gaseous V(NtBu)Br3, name: tribromo(tert-butylimido)vanadium; G0W0@ωB97X-D3(BJ)//ωB97X-D3(BJ) (remark: not checked against measurements); binding energy of occupied level 7 counted down from the HOMO, degenerate levels counted once: 12.4 eV; binding energy of occupied level 8 counted down from the HOMO, degenerate levels counted once: 13.1 eV; binding energy of occupied level 9 counted down from the HOMO, degenerate levels counted once: 13.5 eV; binding energy of occupied level 10 counted down from the HOMO, degenerate levels counted once: 13.8 eV; binding energy of occupied level 11 counted down from the HOMO, degenerate levels counted once: 14.6 eV; binding energy of occupied level 12 counted down from the HOMO, degenerate levels counted once: 16.0 eV
[Ba(NO<sub>3</sub>)(H<sub>2</sub>O)<sub>8</sub>]⁺ in aqueous solution, capped square antiprismatic, singlet, ligand bound by 1 O; ligand, in any protonation state: nitrate; ωB97M-V/SMD//B3LYP-D4 with no outer waters; net atomic charge of barium from intrinsic atomic orbitals: 1.82 e; IAO charge on the NO<sub>3</sub> ligand: -0.89 e; average IAO charge per water ligand: 0.01 e; partial charge on the most positive H atom from intrinsic atomic orbital analysis: 0.421 e
amorphous oxide of In and Zn in the atomic ratio 1:2, O atom (bonded to 4 Zn; to 1 In and 4 Zn without the defect; 2.63 Å from the defect) at an O vacancy holding one H (charge -1; as H on metal; the missing O was bonded to 3 Zn; nearest metals Zn at 1.7 Å, Zn at 1.7 Å, Zn at 2.8 Å, Zn at 3.1 Å and In at 3.1 Å); HSE06 on r2SCAN geometries (remark: such values missed their lab check; a learned potential made the glass; it may ionize in a larger cell; metals trap two of the electrons, and in HSE06 such forms are almost never as stable as charge +1; includes a lasting rearrangement of the glass; the sign means little, as η is near 1); oxygen-17 quadrupolar coupling C_Q: -2.11 MHz
wurtzite AlN, vacancy–Zn defect pair (V<sub>Al</sub>–Zn<sub>Al</sub>), charge -1, spin 3/2, about Cs symmetry, nucleus: Al with 4 N at 1.87 to 1.89 Å, 3.75 Å from the atom with the most spin, mean of 2 alike; DFT-HSE06 (remark: the isotropic part lacks core polarization); principal ²⁷Al hyperfine coupling of smallest magnitude: -8.14 MHz; intermediate-magnitude principal component of A(²⁷Al): -9.14 MHz; aluminum-27 A-tensor principal value with the largest magnitude: -9.31 MHz
C (Fd-3m), Sn on C's site next to a vacancy of C, charge +1, spin 1/2, about C2h symmetry, nucleus: C with 4 C at 1.52 to 1.55 Å, 2.41 Å from the atom with the most spin, mean of 4 alike; r2SCAN on HSE06 geometries; Voronoi atomic spin population ρ: 0.017 electrons
2H-MoTe<sub>2</sub> (No. 194), vanadium on the Mo site; DFT-HSE06 (remark: this method missed its lab check); upper limit of the stable charge-state range: 0.00 e; lowest thermodynamically stable charge state: -1 e
the reaction Ta((CH3)3CN)(N(CH3)2)3(NH3)* → Ta((CH3)3CN)(N(CH3)2)3(NH2)* + H* on N-terminated ε-TaN(10-11); harmonic transition-state theory on optB88-vdW//rev-vdW-DF2 (remark: the same calculation in rev-vdW-DF2 missed its lab check on barriers; a pose with a barely broken bond is lower; further bonds break past the saddle); log10 of the forward rate constant in s⁻¹ at 200 °C: 10.6; log10 of the forward rate constant in s⁻¹ at 300 °C: 11.1; log10 of the forward rate constant in s⁻¹ at 400 °C: 11.4
unsupported 6-cation-layer HfO<sub>2</sub> (001) slab cleaved from the monoclinic P21/c phase, 2×1 in-plane supercell, bare slab, 1 Ta replacing Hf plus 1 N replacing O in a 53 Å² cell, dopants one cation layer below the surface; r2SCAN+rVV10 (remark: this method missed its lab check); dopant segregation energy referenced to the mid-film site, negative when segregation is favored: -0.115 eV per Ta
reaction [Mg(C<sub>2</sub>HO<sub>4</sub>)(H<sub>2</sub>O)<sub>4</sub>]⁺(aq) ⇌ [Mg(C<sub>2</sub>O<sub>4</sub>)(H<sub>2</sub>O)<sub>4</sub>](aq) + H⁺(aq), ligand, in any protonation state: oxalate; LC-ωPBE-D3(BJ)/SMD//B3LYP-D4 with no outer waters and a literature proton hydration energy (remark: the same calculation in ωB97M-V/SMD missed its lab check; the method's mean absolute error on like measurements is 4.1 log units); acidity constant pK_a at 25 °C: 1.4
clean NiAl(110) surface, ordered monolayer of the phosphonic acid C6H7O3P (R-PO(OH)2 → RPO3H* + ½ H2, R = phenyl); rev-vdW-DF2 (remark: not checked against measurements; a small difference, which magnifies errors); reaction energy ΔE<sub>r</sub> per molecule inserted into the monolayer (from 3.46 to 4.33 molecules/nm², negative if downhill): -2.4 eV
quartz (SiO<sub>2</sub>) (No. 154), Sn–F defect pair (Sn<sub>Si</sub>–F<sub>O</sub>), ground-state configuration in each charge state; DFT-HSE06 (remark: not checked against measurements); relaxation volume for q = +1, E<sub>F</sub> at the VBM: 5.7 Å3; relaxation volume in charge state +1 with the Fermi level at the conduction band minimum: 22.6 Å3; dΔE_f/dε for (001) in-plane biaxial strain (positive in tension), q = +1, ε<sub>F</sub> = 0 at the VBM: -22 meV/%; strain sensitivity of the defect formation energy under [100] uniaxial tensile stress, signed minimum over orientations (q = +1, Fermi level at VBM): -55 meV/%; max ∂E<sub>form</sub>/∂ε for [100] uniaxial stress, tension positive, maximum taken over orientations, charge state q = +1, ε<sub>F</sub> = VBM: 50 meV/%
monoclinic HfO<sub>2</sub>(-111) fluorinated to 18.3 F atoms/nm², Zr atom (bonded to 3 N and 5 C, and to F of the surface) of intact adsorbed ZrCp(NMe2)3, at a coverage of 0.76/nm²; HSE06 ΔSCF on r2SCAN+rVV10 geometries (remark: not checked against measurements; the surface is metastable, as it has a lower form; partly dissociated, with a bond stretched by over 18%; a bond of the surface opens; less sure for a transition metal in a compound); ΔBE Zr 3d5/2 vs. isolated ZrCp(NMe2)3 molecule (Zr bonded to 3 N and 5 C): 2.05 eV
amorphous Ga2O3, O atom (bonded to 3 Ga at 1.85 to 2.03 Å), defect-free, quenched sample 6; DFT-r2SCAN (remark: such values missed their lab check; a learned potential made the glass); oxygen-17 quadrupolar coupling C_Q: 3.84 MHz; quadrupolar asymmetry parameter η<sub>Q</sub>: 0.74
(001) silicon with Hf<sub>0.5</sub>Zr<sub>0.5</sub>O<sub>2</sub> over an interlayer of SiO<sub>2</sub>, Zr atom (bonded to 6 O at 1.98 to 2.21 Å; 4.4 Å from the defect's centre; 4.9 Å into the amorphous Hf0.5Zr0.5O2 from the SiO2/Hf0.5Zr0.5O2 interface nearest the channel's upper face) at interstitial H (charge +1; 4.9 Å into the amorphous Hf0.5Zr0.5O2 from the SiO2/Hf0.5Zr0.5O2 interface nearest the channel's upper face) in a stack; HSE06 ΔSCF (remark: atoms' shifts narrowly missed their lab check; one small model of the interface; a final state kept from drawing electrons into an empty level); Zr 3d binding energy shift relative to the average inside the defect-free amorphous Hf<sub>0.5</sub>Zr<sub>0.5</sub>O<sub>2</sub>: 0.03 eV
the gas-phase dissociation Se(NEt2)(OH)⁺ → Se(OH) + NEt2⁺ (rearranged); ωB97M-V//ωB97X-D3(BJ) (remark: not checked against measurements; the ion is at best metastable); 0 K dissociation energy: -0.30 eV
amorphous In-Ga-Zn oxide (In:Ga:Zn = 10:1:1), O atom (bonded to 3 In and 1 Ga; 3.20 Å from the defect) at an O vacancy holding one H (charge +1; as H on metal; the missing O was bonded to 2 In and 1 Ga; nearest metals In at 1.8 Å, In at 2.2 Å, Ga at 2.8 Å, In at 3.2 Å and In at 3.6 Å); HSE06 on r2SCAN geometries (remark: such values missed their lab check; a learned potential made the glass; the sign means little, as η is near 1); oxygen-17 quadrupolar coupling C_Q: 4.43 MHz
gaseous TiC10H24N2O4 in the saturated vapor over solid Ti2(dmae)4(C2H4O2)2 (C2H4O2 has SMILES [O-]CC[O-]), 1 formula unit per primitive cell of the P-1 molecular crystal; r2SCAN+rVV10//rev-vdW-DF2 (remark: the same calculation in rev-vdW-DF2 missed its lab check on differences between like compounds; melting and decomposition are ignored); vapour-phase mole fraction at the temperature where the vapour pressure reaches 1 Torr: 0.98
4H-SiC, Nb on the Si site (Nb<sub>Si</sub>), quasicubic silicon position in the 4H lattice, net charge -1, 2 unpaired e⁻, defect conc. 1 x 10^20 cm^-3, free-carrier scattering not included; r2SCAN + T-matrix and Boltzmann transport (remark: this method missed its lab check on dopants that give free carriers; leaves out scattering by the defect's spin or reorientation; rough, as its electronic state depends on the k-points); avg. phonon-defect scattering rate (ΔM only, f = 2 THz): 0.46 ns⁻¹; avg. phonon-defect scattering rate (ΔM only, f = 3 THz): 3.1 ns⁻¹; avg. phonon-defect scattering rate (ΔM only, f = 4 THz): 16 ns⁻¹; avg. phonon-defect scattering rate (ΔM only, f = 6 THz): 300 ns⁻¹; avg. phonon-defect scattering rate (ΔM only, f = 8 THz): 95 ns⁻¹; avg. phonon-defect scattering rate (ΔM only, f = 12 THz): 59 ns⁻¹
step SiCl<sub>3</sub>CH<sub>3</sub>* → CH<sub>3</sub>* + SiCl<sub>3</sub>* on the (131) surface of C54-TiSi<sub>2</sub> (a < b < c) with Si/Ti termination; harmonic transition-state theory on r2SCAN+rVV10//rev-vdW-DF2 (remark: the same calculation in rev-vdW-DF2 missed its lab check on barriers; the path may rise further; only an estimate, as no saddle converged; further bonds break past the saddle); log10 of the forward rate constant in s⁻¹ at 200 °C: 4.6; log10 of the forward rate constant in s⁻¹ at 300 °C: 5.8; log10 of the forward rate constant in s⁻¹ at 400 °C: 6.7; log₁₀(k_−1/s⁻¹), reverse step, per site with θ = 1 for each reacting adsorbate, T = 300 °C: -1.8; log10 of the reaction probability per gas-surface collision at 300 °C: -2.1
InGaZnO<sub>4</sub> (amorphous, surface OH: 6.9 nm⁻²), band of the O-H stretch of weakly hydrogen-bonded OH bonded to two Zn (one mode per cell) at the reacting site after the step O-H* + O-MoO2Cl* → (O)2MoO2* + HCl (earlier: MoO2Cl2 binds at O-H and loses Cl as HCl), supercell cross-section 1.2 nm²; DFT-PBEsol (remark: not checked against measurements; one small patch, and a learned potential made the glass; the product may have lower forms; rough, from few k-points); IR band intensity per simulation cell (sum over both field directions parallel to the surface): 130 km/mol
amorphous In-Ga-Zn oxide (In:Ga:Zn = 1:1:4), Ga atom (bonded to 4 O; 2.56 Å from the defect) at interstitial H (charge -1; as a hydroxyl; nearest metals Ga at 2.4 Å, Ga at 2.6 Å, Ga at 2.6 Å, Zn at 2.7 Å and Zn at 2.8 Å); HSE06 on r2SCAN geometries (remark: such values missed their lab check; a learned potential made the glass; it may ionize in a larger cell; metals trap two of the electrons, and in HSE06 such forms are almost never as stable as charge +1; includes a lasting rearrangement of the glass); ⁷¹Ga quadrupole coupling C_Q (eQV_zz/h): -11.1 MHz
antiferroelectric ZrPbO$_3$, substitutional Er on the Pb site, on the 4h site with 8 O neighbours at a mean 2.73 Å, elemental reservoirs; rev-vdW-DF2 with HSE06 band edges (remark: the guest's 4f shell is frozen; not checked against measurements); formation energy (E<sub>F</sub> = E<sub>g</sub>/2): -5.18 eV; favored charge state for the Fermi level at the gap center: 1 e
short-circuited TaN(111)/Hf<sub>0.5</sub>Zr<sub>0.5</sub>O<sub>2</sub>(001)/TaN(111) capacitor with a polar Pca2_1 film and Ta-terminated electrodes, 8 cation planes thick, ordered alloy, rock-salt TaN strained to fit the film, abrupt single-domain model, polarization counted from cubic fluorite, with 1/2 O added for each outermost cation at its top interface; LDA on r2SCAN+rVV10 geometries (remark: not checked against measurements; an electrode reconstructed); interface-averaged electron Schottky barrier in the up-polarized state minus that in the down-polarized state: -0.16 eV; energy difference between polarization states (up minus down): 0.36 J/m^2
gas-phase insertion MoHCp(CO)3 + SiH2 → Mo(SiH3)Cp(CO)3; transition-state theory with Eckart tunneling on r2SCAN-D4//ωB97X-D3(BJ) (remark: the same calculation in ωB97M-V missed its lab check on rates; a lower saddle may exist; one step's saddle wasn't found in DFT; overstated, as the saddle lies below the reactants; may be far slower at low pressure); log10 of the bimolecular rate constant in cm³/(molecule·s) at 100 °C (high-pressure limit): -9.4; log10 of the bimolecular rate constant in cm³/(molecule·s) at 200 °C (high-pressure limit): -9.3; log10 of the bimolecular rate constant in cm³/(molecule·s) at 300 °C (high-pressure limit): -9.3; log10 of the bimolecular rate constant in cm³/(molecule·s) at 400 °C (high-pressure limit): -9.2